Q: What does ensemble Monte Carlo (on r²SCAN's valleys corrected by HSE06) give for CuMg2AlTe4 (space group I-42m)?
A: The electron drift velocity reduction from E_peak to 2E_peak is 13 %, the maximum of the electron velocity–field curve is 1.03 10⁷ cm/s, the field strength at which the electron drift velocity rises to 90% of its maximum is 19 kV/cm, the Monte Carlo electron mobility along the field is 770 cm²/(V s), the average electron energy at 20 kV/cm is 0.086 eV and the average electron velocity over the first 50 nm at 20 kV/cm is 0.87 10⁷ cm/s.

Q: What does ensemble Monte Carlo (on r²SCAN's valleys corrected by HSE06) give for CdZn4Se5 (space group I-4m2)?
A: The electron drift velocity reduction from E_peak to 2E_peak is 31 %, the maximum of the electron velocity–field curve is 1.81 10⁷ cm/s, the field strength at which the electron drift velocity rises to 90% of its maximum is 22 kV/cm, the Monte Carlo electron mobility along the field is 910 cm²/(V s), the threshold field Eth for peak electron velocity is 28 kV/cm and the average electron energy at 100 kV/cm is 1.185 eV.